First-principles data

Formula	Symmetry	Case	Theory	Remark	Isotropic ²⁹Si hyperfine parameter A_iso [MHz]	Axial spin-dipolar term b of the ²⁹Si A-tensor (A∥ = a_iso + 2b) [MHz]
α-quartz SiO2	P3_221, trigonal	substitutional Tc on the Si site (TcSi), charge 0, spin 1/2, about C2 symmetry, nucleus: Si with 4 O at 1.61 to 1.62 Å, 3.16 Å from the atom with the most spin, mean of 2 alike	PBEsol on HSE06 geometries	the ground state is unsure; the isotropic part lacks core polarization	-23.5	-1.89